Simulation summary

Crystal & Case & Method & Remark & Decimal log of the ratio of uptake rates on oxidized W and on SiOCH at 250 °C & Decimal log of the ratio of uptake rates on oxidized W and on SiOCH at 350 °C \\
\hline
amorphous WO3 with 4.1 OH per nm² (a model of tungsten's native oxide) versus methylated amorphous SiO2 (a model of SiOCH), with 2.8 Si-CH3 and 1.4 OH per nm² & initial uptake of bis(ethylcyclopentadienyl)ruthenium after the inhibitor trimethoxy(propyl)silane (100 Pa; a layer with a one-molecule gap in each cell wherever it stays), precursor at 10 Pa & transition-state theory on rev-vdW-DF2//r2SCAN+rVV10 (no better than guessing on published processes) & this method missed its lab check on sticking probabilities; first steps on ideal surfaces, not a film's selectivity; one patch of a glass that a learned potential made; the slab may have a lower form; this approach missed its lab check on selectivity; uptake on SiOCH may be too high; uptake on oxidised W is rough & 8.6 & 6.9 \\